FeSnF6 (C2/m) by r2SCAN+U -> electron mass parallel to the b-axis 0.58 m_e, me* at 7° from the ab-plane normal 0.60 m_e, me* at 7° from a 0.63 m_e
KAmO4 (C2/c) by DFT (r2SCAN) -> electron mass parallel to the b-axis 1.4 m_e, effective mass of electrons along the crystallographic c axis 5.1 m_e
BaSnTe2 (P21/c) by r2SCAN+rVV10 -> effective electron mass along c* 0.19 m_e, effective electron mass in the a direction 0.45 m_e, electron mass parallel to the b-axis 2.7 m_e
Ba2AsI (R-3m) by r2SCAN+rVV10 -> electron effective mass in the ab plane 0.44 m_e, effective mass of electrons along the crystallographic c axis 0.45 m_e
Sr2CdO2Br2 (C2/m) by DFT (r2SCAN) -> electron effective mass at 9° from the c axis 0.38 m_e, electron mass parallel to the b-axis 0.41 m_e, me* (9° from a*) 0.42 m_e
Zn2GeSiP4 (I-4) by DFT (r2SCAN) -> electron effective mass in the ab plane 0.81 m_e, effective mass of electrons along the crystallographic c axis 0.38 m_e
Dy(IO3)3 (P21/c) by DFT (r2SCAN) -> me* at 4° from a 1.2 m_e, electron mass parallel to the b-axis 2.5 m_e, me* at 4° from the ab-plane normal 6.2 m_e
Sr4Y2Fe6O15 (Fmm2) by r2SCAN+U -> effective mass of electrons along the crystallographic c axis 0.83 m_e, electron mass parallel to the b-axis 1.1 m_e, effective electron mass in the a direction 2.5 m_e
BaZn2(PO4)2 (R-3) by DFT (r2SCAN) -> electron effective mass in the ab plane 0.44 m_e, effective mass of electrons along the crystallographic c axis 0.60 m_e
C7H12Cl2O (P-1) by r2SCAN+rVV10 -> me* at 12° from a 3.9 m_e, conduction-band effective mass at 3° to the b direction 5.8 m_e, me* at 8° from the ab-plane normal 18 m_e
Ca2CuUS5 (Cmc21) by DFT (r2SCAN) -> effective mass of electrons along the crystallographic c axis 10 m_e, effective electron mass in the a direction 11 m_e, electron mass parallel to the b-axis 24 m_e
Ca2PaN3 (Immm) by DFT (r2SCAN) -> electron mass parallel to the b-axis 0.63 m_e, effective electron mass in the a direction 0.84 m_e, effective mass of electrons along the crystallographic c axis 1.7 m_e